Task: estimate the HSE06 hybrid DFT result for an interstitial calcium atom (Ca_{i}) in c-Si (net spin moment: 0 μB for charge +2, 1 μB for charge +1).
Answer: mass-weighted displacement ΔQ between the charge states (+2/+1) 0.44 amu^½ Å and largest displacement of an atom between the charge states (+2/+1) 0.02 Å

Task: estimate the harmonic transition-state theory on r²SCAN+rVV10//rev-vdW-DF2 result for HCO* → CH* + O* on C49 TiSi2(021) (Si-terminated, a < c < b setting) (remark: the same calculation in rev-vdW-DF2 missed its lab check on barriers).
Answer: log10 of the forward rate constant in s⁻¹ (200 °C) 9.4, log10 of the forward rate constant in s⁻¹ (300 °C) 10.0, log10 of the forward rate constant in s⁻¹ (400 °C) 10.4 and log10 of the backward rate constant in s⁻¹ (300 °C, per site at unit coverages) -8.2